Computed values

| Crystal | Symmetry | Method | Remark | Mixing energy relative to InGaS$_{2}$ and NaGaS$_{2}$ in the I4/mcm structure [meV per atom] |
|---|---|---|---|---|
| NaInGa2S4 | I4/m | LDA | doubtful: it includes the strain energy of another functional's geometry | 89.06 |